r2SCAN+rVV10 gives the reaction O-H* + ZrCl4 → O-ZrCl3* + HCl (first ligand exchange) on hydroxylated wurtzite ZnO(10-10), with 3.0 terminal OH, 3.0 bridging OH and 3.0 H2O per nm² (1.34 nm² cell) (remark: other bonds change too; the saddle may be that of another motion) a TS distance between the H and Cl atoms that become bonded of 1.31 Å, a TS distance between the Zr and O atoms that become bonded of 1.94 Å, a transition-state interatomic distance of the O–H bond broken in the reaction of 1.93 Å, a transition-state interatomic distance of the Zr–Cl bond broken in the reaction of 3.04 Å and a lower limit of the transition-state imaginary frequency of 675 cm⁻¹.